RPBE run on diffusion of palladium in bulk rhodium (remark: the same calculation in r2SCAN missed its lab check) finished: excess energy of Pd on a substitutional site over the most favorable Pd configuration there = 0.00 eV, ΔE(Pd_Rh–V_Rh) vs. the lowest-energy Pd configuration there = 1.60 eV